[DFT (r2SCAN)] non-crystalline In–Ga–Zn oxide with [In]:[Ga]:[Zn] = 2:1:3, Zn atom (neighbours O at 1.91, 1.96, 2.02 and 2.11 Å; nearest metal Zn at 2.77 Å; 2.35 Å from the defect) at interstitial H (charge +1; as a hydroxyl; nearest metals Zn at 2.2 Å, Zn at 2.4 Å, Zn at 2.4 Å, Zn at 2.5 Å and Zn at 3.2 Å) (remark: such values missed their lab check; a learned potential made the glass; includes a lasting rearrangement of the glass): ⁶⁷Zn quadrupolar coupling constant C_Q = -24.5 MHz, quadrupole asymmetry parameter η = 0.51
[r²SCAN+rVV10//rev-vdW-DF2] reaction Ir(CH2CHCHCH2)(Cp)* → Ir(cyclo[CCHCHCHCH])(CH2CHCHCH2)* + H* on Ir(100) (remark: the same calculation in rev-vdW-DF2 missed its lab check): energy barrier for the surface reaction from the adsorbed initial state = 0.72 eV, saddle-point energy with respect to the gaseous reactant = -1.17 eV
[r²SCAN-D4//ωB97X-D3(BJ)] gas-phase dissociation Cr(CO)5(NCMe) → Cr(CO)5 + MeCN, NCMe: acetonitrile (remark: not checked against measurements): ΔE_diss(0 K) = 1.39 eV
[HSE06-D3(BJ)//r²SCAN+rVV10] (2×1) Si(100) with one hydrogen atom chemisorbed on each atom of the surface dimers, etch step I2(g) → I (held as an anion, near the surface but with no covalent bond to it) + I (on a further Si), with the surface's Si-Si parted, and Si-H formed (the first reaction of I2 near the Si-Si back bond of (*Si)SiI3; once the site has reacted with 2 HI), 1.18 nm² cell (remark: r2SCAN+rVV10 missed its lab check on barriers; another bond may react more easily; the saddle covers only part of the step): activation energy from the adsorbed state = 1.14 eV, transition state energy ETS referenced to the free reactants = 0.47 eV, Ea,rev = 0.67 eV, overall activation barrier ΔE‡ (largest uphill difference between any state and a subsequent one) = 1.14 eV
[r²SCAN + T-matrix and Boltzmann transport] ZnInGaO₄ (space group R3m), As replacing O, ordered model, (1 Ga + 3 Zn)-coordinated O site, charge -1, no free-carrier scattering, averaged over directions (remark: this method missed its lab check on dopants that give free carriers; the defect's scattering is probably a little low; the change in the bonds probably reaches beyond the atoms calculated; the real, disordered material conducts heat much less well): lattice thermal conductivity at 300 K for a defect concentration of 1 × 10¹⁷ cm⁻³ = 24.0 W/(m·K), lattice thermal conductivity at 300 K for a defect concentration of 1 × 10¹⁸ cm⁻³ = 23.8 W/(m·K), phonon thermal conductivity at 300 K and a defect density of 1 × 10¹⁹ cm⁻³ = 22.4 W/(m·K), phononic thermal conductivity at 300 K with 1 × 10²⁰ defects per cubic centimeter = 17.1 W/(m·K), phononic thermal conductivity at 300 K with 1 × 10²¹ defects per cubic centimetre = 9.51 W/(m·K)
[HSE06 on r²SCAN geometries] non-crystalline In–Ga–Zn oxide with [In]:[Ga]:[Zn] = 1:1:2, O atom (bonded to 2 In and 2 Zn; 3.67 Å from the defect) at interstitial H (charge +1; as a hydroxyl; nearest metals Zn at 2.4 Å, Zn at 2.4 Å, Zn at 2.5 Å, In at 2.7 Å and Zn at 2.8 Å) (remark: such values missed their lab check; a learned potential made the glass; includes a lasting rearrangement of the glass): ¹⁷O quadrupole coupling C_Q (eQV_zz/h) = -3.25 MHz
[r²SCAN on HSE06 geometries] argutite (GeO₂), Cu replacing Ge, charge 0, spin 3/2, about Cs symmetry, nucleus: O with 2 Ge at 1.85 Å and 1 Cu at 1.95 Å, 1.95 Å from the atom with the most spin, mean of 2 alike (remark: in a test radical the isotropic part was over 25% off the all-electron value): ¹⁷O hyperfine coupling (Axx + Ayy + Azz)/3 = -30.0 MHz, A_dip(¹⁷O) (A∥ = A_iso + 2A_dip) = -6.46 MHz
[r²SCAN+rVV10 with HSE06 band edges] ordered AlSb₀.₅As₀.₅ (space group P4̄m2), Sn replacing Sb, an ordered alloy (remark: such peaks were too low in GaN; this method missed its lab check on levels): vertical emission energy for radiative electron capture by the 0 state = 0.46 eV
[DD-r²SCAN] zinc-blende BN, Be–Si complex (Be_B–Si_B), in its lowest form at each charge (remark: not checked against measurements): lowest eigenvalue of the elastic dipole tensor in charge state 0 (positive for lattice expansion) = 21.3 eV, middle principal value of the elastic dipole tensor Pij at q = 0 (positive = expands the crystal) = 23.2 eV, largest eigenvalue of the defect force-dipole tensor at charge 0 (positive when the defect expands the lattice) = 24.5 eV
[HSE06 on r²SCAN geometries] In₂O₃ (Ia-3) at a substitutional Br doping level of 1.9×10²¹/cm³ (4.17% of O positions), periodic array of neutral dopants, at the undoped r2SCAN lattice, no spin-orbit coupling (remark: this method missed its lab check): computed energy gap change due to doping, between the band edges of host character = -0.142 eV
[transition-state theory on r²SCAN+rVV10] adsorbate-free Al(111), reaction SiHMe3 → SiMe3* + H* (dissociative adsorption), 1.10 nm² cell (remark: this method missed its lab check on barriers): log10 of the rate constant in s⁻¹ from the adsorbed state at 300 °C = 6.1, log10 of the rate constant in s⁻¹ from the adsorbed state at 400 °C = 7.0
[r²SCAN-D4/SMD//B3LYP-D4] B-O bond-breaking reaction of water with the borosilicate glass model B(OH)₂-OSi(OH)₃ in aqueous solution, 1 further explicit water, in pure water, associative path (remark: this method missed its lab check; the change with temperature is unreliable): base-10 logarithm of the per-bond Eyring rate (s⁻¹) in neat water at 80 °C = 1.1, base-10 logarithm of the per-bond Eyring rate (s⁻¹) in neat water at 160 °C = 1.8
[HSE06 + one-dimensional multiphonon theory] ZnO, Cr replacing Zn, net spin 2 μB at charge +2 and 3 μB at charge +1 (remark: from an extrapolated curve; other routes probably dominate; such values missed their lab check badly, and real capture can be far faster): direct nonradiative multiphonon electron capture cross section at T = 300 K, initial charge state +2 = 2.7e-16 cm², direct nonradiative multiphonon electron capture cross section at T = 150 K, initial charge state +2 = 5.7e-16 cm², direct nonradiative multiphonon electron capture cross section at T = 450 K, initial charge state +2 = 1.6e-16 cm², direct multiphonon electron capture coefficient at 300 K for the defect in charge state +2 = 6.3e-09 cm³/s, apparent activation energy for thermally activated electron capture, from σn(T) near 300 K, capture at charge +2 = -0.03 eV
[hybrid DFT (HSE06)] O vacancy in the near-interface region of the SiO₂/4H-SiC stack with polar interfaces, model 3, 0.6 Å into the amorphous SiO2 from interface 2, the C face, (000-1), of 4H-SiC against SiO2, at a site bonded to 1 C + 1 Si, Fermi level at the VBM of 4H-SiC, against O2 molecules (remark: one site in one model; not checked against measurements): E_form(q = +1) = 3.69 eV
[rev-vdW-DF2] adsorbate-free Mo(110), band of the bend of CH bonded to two C and Mo (mixed with the C-C stretch of CH bonded to two C and Mo; bend of CH bonded to two C and two Mo; the higher in wavenumber of 2 such; one mode per cell) at the reacting site before the step C5H5* → C5H4* + H* (earlier: Cp is adsorbed alone), 1.1 nm² cell (remark: such values missed their lab check in r2SCAN+rVV10): harmonic frequency ω = 1317 cm^-1
[r²SCAN with HSE06 band edges] InAl3P4 (space group P-43m), Sn on P's site, an ordered alloy (remark: this method missed its lab check on levels): ZPL (e⁻ capture at q = 0) = 1.25 eV, relaxation energy for electron capture in charge state 0 = 0.28 eV, mean phonon energy ħω for electron capture at q = 0 = 31 meV, lower-bound Huang-Rhys factor for capture of an electron by the defect with charge 0 = 9.0, classical barrier for electron capture by multiphonon emission at a center of charge 0 = 0.83 eV, emission FWHM at 300 K for electron capture in charge state 0 = 0.30 eV
[ωB97X-D3(BJ)] gas-phase protolysis WH2Cp2 + (CH3)3CNH2 → WH((CH3)3CNH)Cp2 + H2: entropy of reaction at 298 K and 1 bar = -63.7 J/(mol K), zero-point energy correction to the reaction enthalpy = -20.5 kJ mol⁻¹
[binary-encounter-Bethe (BEB) theory on G0W0 levels//ωB97X-D3(BJ)] gaseous Y(EtCp)2, name: bis(ethylcyclopentadienyl)yttrium (remark: not checked against measurements): electron-impact total ionization cross section (TICS) at 8 eV = 1.90 Å², electron-impact total ionization cross section (TICS) at 10 eV = 3.89 Å², electron-impact total ionization cross section (TICS) at 12 eV = 6.00 Å², electron-impact total ionization cross section (TICS) at 15 eV = 10.7 Å², electron-impact total ionization cross section (TICS) at 20 eV = 19.4 Å², electron-impact total ionization cross section (TICS) at 30 eV = 31.6 Å²
[hybrid DFT (HSE06)] beta-Ga₂O₃ (space group C2/m), Fe–Li complex (Fe_Ga–Liᵢ), in its lowest form at each charge (remark: the supercell may bias an open shell's anisotropy; not checked against measurements): defect level E(+1/0) − Ev, hydrostatic strain with ΔV/V₀ = -1.5% = 3.106 eV, defect level E(+1/0) − Ev, hydrostatic strain with ΔV/V₀ = +1.5% = 3.032 eV, CTL (+1/0) referenced to the valence band edge, -2% in-plane biaxial strain on (001) = 3.138 eV, CTL (+1/0) referenced to the valence band edge, +2% in-plane biaxial strain on (001) = 2.897 eV, thermodynamic transition level ε(+1/0) relative to the valence band maximum, uniaxial stress along [100] giving -1% strain = 3.073 eV, thermodynamic transition level ε(+1/0) relative to the valence band maximum, uniaxial stress along [100] giving +1% strain = 3.064 eV
[binary-encounter-Bethe (BEB) theory on G0W0 levels//ωB97X-D3(BJ)] gaseous TiF(OH)3, name: fluorotrihydroxotitanium (remark: not checked against measurements): peak electron-impact TICS = 10.7 Å², E(σ_max) for electron-impact ionization = 98 eV
[hybrid DFT (HSE06)] Nb on Hf's site in a stack of amorphous HfO2 and amorphous SiO2 between TiN(001) electrodes with 1.7 more O per nm², 2.6 Å from the electrode's outer plane at interface 1 (with the amorphous HfO2), at a site bonded to 1 N + 6 O, 8.6×10¹³ per cm² (remark: one site in one model): defect-induced gain in Bader electrons of the electrode = -0.03, Bader charge of the Nb atom = 2.48 e
[r²SCAN+rVV10 on rescaled r²SCAN geometries] Ta (space group Im-3m), Br trapped at a vacancy, Br next to 11 Ta, including the vacancy's formation, Br taken from HBr with release of H2 (remark: not checked against measurements): E_sol (no ZPE) = 2.38 eV, heat of solution with the ZPE correction calculated in r2SCAN = 2.36 eV
[rev-vdW-DF2] a 5-atom W cluster on bare β-Si3N4(0001), lowest form found, unreacted with the surface (remark: the same calculation in r2SCAN+rVV10 missed its lab check; the intact adatom is only metastable; the surface is metastable, as it has a lower form; the flat form isn't level): energy released per atom when isolated adatoms aggregate into the cluster (positive if exothermic) = 0.04 eV, detachment energy of one atom to an isolated adatom = -0.29 eV
[ωB97M-V/SMD//B3LYP-D4] TS3 for In–P cleavage by HF in the InP cluster model In(OH)₂(H₂O)-PH₂ in aqueous solution, 4 further explicit waters, etchant at 1 mol/L, a path on which the metal first binds the new group; at this point: In-P breaks: In-P WBO (bond to leaving group) = 0.11, IAO charge on the central In atom = 1.59 e, IAO partial charge of the leaving phosphorus atom = 0.07 e
[hybrid DFT (HSE06)] Ge dangling bond (backed by two Si and one Ge) with added OH near the interface of SiO2 on relaxed Si0.75Ge0.25(001), 0.9 Å into the Si0.75Ge0.25 from interface 1 (remark: one site in one model; one charge is only metastable; a lower structure may be missing; the passivant also bonds to other atoms; its rebonding leaves an atom further out short of a bond; this method missed its lab check): Et − Ev (+2/+1), Si₀.₇₅Ge₀.₂₅ = -0.16 eV, Et − Ev (+2/0), Si₀.₇₅Ge₀.₂₅ = -0.30 eV, Et − Ev (+1/0), Si₀.₇₅Ge₀.₂₅ = -0.44 eV
[r²SCAN molecular dynamics] ordered Si₀.₅Ge₀.₅ (space group F4̄3m), recoil event initiated on the silicon sublattice, bonded to 4 Ge, 144-atom cell at 0 K, kicked along [1 1 0.17], 28° from pointing at a bonded neighbour, on a line that passes 0.5 Å from the Si atom 3.9 Å ahead (remark: not checked against measurements; may depend on the cell's size, as an interstitial ended nearer an image of its vacancy; may depend on what counts as a vacant site): TDE for Frenkel pair production (PKA or any other atom) = 37.4 eV
[DD-PBE0 on HSE06 geometries] AlN, Tc replacing Al, charge +1, spin 1/2, about Cs symmetry, nucleus: Tc with 4 N at 1.90 to 2.07 Å, part of the defect and with the most spin: spin density integrated over the atom's Voronoi cell = 0.795 electrons
[BEEF-vdW on rev-vdW-DF2 geometries] bare Au(111), ordered monolayer of the carboxylic acid C13H23F3O2 (R-COOH → RCOO* + ½ H2, R = 12,12,12-trifluorododecyl), 3.92 molecules per nm², 2 per cell (remark: not checked against measurements; without the herringbone reconstruction): energy of reaction per attached molecule starting from the unfunctionalised substrate and the gas (negative if downhill) = -0.31 eV, work function of the unfunctionalized surface = 5.39 eV
[LAK on r²SCAN geometries] non-crystalline In–Ga–Zn oxide with [In]:[Ga]:[Zn] = 1:4:1, Ga atom (bonded to 4 O; to 5 O without the defect; 2.26 Å from the defect) at an O vacancy (charge +2; the missing O was bonded to 3 Ga; nearest metals Ga at 2.3 Å, Ga at 2.3 Å, Ga at 2.9 Å, Zn at 3.0 Å and Ga at 3.0 Å) (remark: such values missed their lab check; a learned potential made the glass; includes a lasting rearrangement of the glass; the sign means little, as η is near 1): ⁷¹Ga NMR quadrupolar coupling parameter C_Q = -14.1 MHz
[DFT (PBEsol)] Cu (space group Fm3̄m), atomic Br adsorbate on the (100)-oriented surface, unreconstructed, with the step along [011], on the vicinal (9 -1 1) surface with terraces 11.4 Å wide, one Br per 7.6 Å of step, with Br in the terrace's middle, bonded to 2 Cu of the terrace: height relative to the unrelaxed terrace = 2.03 Å, shortest Br-Cu interatomic distance = 2.39 Å
[DFT (r2SCAN)] non-crystalline In–Ga–Zn oxide with [In]:[Ga]:[Zn] = 5:1:6, Zn atom (bonded to 4 O; to 5 O without the defect; 3.73 Å from the defect) at interstitial H (charge +1; as a hydroxyl; nearest metals In at 2.6 Å, In at 2.7 Å, In at 2.7 Å, Zn at 2.9 Å and Ga at 2.9 Å) (remark: not checked against measurements; a learned potential made the glass; includes a lasting rearrangement of the glass; without the cell's charged background, about 0.2 eV higher per unit of positive charge; with the core hole its sign may differ): initial-state Zn 1s core-level binding energy shift relative to the Zn average in the defect-free film = 0.38 eV, defect-induced initial-state shift in the Zn 1s binding energy of the same atom = 0.40 eV
[ωB97M-V//ωB97X-D3(BJ)] gas-phase conversion of V(N(CH₃)₂)4 to V(N(CH₃)₂)3(SiH₃) by SiH₄ with elimination of HN(CH₃)₂ (remark: not checked against measurements): activation enthalpy at 298 K relative to the separated reactants on the doublet surface = 135.5 kJ mol⁻¹